a (001)-oriented CrB-type MnB surface (d<sub>slab</sub> = 4.4 Å) was studied in r²SCAN+rVV10, where its work function equals 4.63 eV.
Within r²SCAN, a (11-20)-oriented Al<sub>2</sub>TaTi<sub>3</sub>C<sub>2</sub> surface (#156) (d<sub>slab</sub> = 4.6 Å) is found to have a work function of 3.80 eV.
a (110)-oriented GaAuZr surface (#62) (d<sub>slab</sub> = 6.9 Å) was studied in GGA-PBEsol, where its work function equals 4.16 eV.
Within r²SCAN, a (11-20)-oriented AlPtSr<sub>2</sub> surface (#160) (d<sub>slab</sub> = 8.7 Å) is found to have a work function of 2.97 eV.
a (0001)-oriented Bi<sub>2</sub>AuPd<sub>3</sub>Sb<sub>6</sub> surface (#148) (d<sub>slab</sub> = 7.4 Å) was studied in GGA-PBEsol, where its work function equals 4.02 eV.
Within r²SCAN, a (11-20)-oriented Ni<sub>2</sub>CoV<sub>3</sub>Si<sub>3</sub> surface (#156) (d<sub>slab</sub> = 3.7 Å) (remark: doubtful) is found to have a work function of 4.38 eV.
An isolated sheet of MoV<sub>2</sub>S<sub>6</sub> (#12) (layer number N = 1) was studied in HSE06+D3(BJ), where its work function equals 5.74 eV.
Within HSE, the (111) surface of Hf6Zr2N (Fm-3m) (5.1 Å film) is found to have a work function of 4.34 eV.
Within r²SCAN+SOC, the (001) surface of Y4CTe2 (C2/m) (14.6 Å film) is found to have a work function of 2.73 eV.
Within GGA-PBEsol, a (110)-oriented GaInYLa surface (#99) (d<sub>slab</sub> = 5.2 Å) is found to have a work function of 3.07 eV.
Br6Cs2Ta(110) surface (#225) (11.3 Å film) was studied in r²SCAN, where its work function equals 3.78 eV.
Within GGA-PBEsol, a (100)-oriented Cr<sub>2</sub>ScYO<sub>8</sub> surface (#119) (d<sub>slab</sub> = 3.5 Å) is found to have a work function of 4.61 eV.